Q: What does DFT (PBEsol) give for trigonal GaGeO₃ (space group P3̄1m)?
A: The calculated smallest direct gap is 2.367 eV.

Q: What does vdW-DF-cx give for rhombohedral SrTiO₃ (strontium titanium oxide) (space group R3̄) (ε_biax = +3% in the (101̄0) plane)?
A: The calculated smallest direct gap is 3.599 eV.
Measurements on unstrained SrTiO3 (cubic perovskite, Pm-3m) find a smallest direct gap of 3.75 eV (Γ-Γ).

Q: What does PBE0@PBE give for zincblende zinc(II) oxide?
A: The calculated smallest direct gap is 3.161 eV.
In experiments on it, the band gap is 3.27 eV (zinc blende).

Task: estimate the HSE06 hybrid DFT result for tetragonal Na₂CdSnS₄ (sodium cadmium tin sulfide) (space group I4̄) ([110], [001] shear strain component = +3.38%).
Answer: calculated smallest direct gap 2.990 eV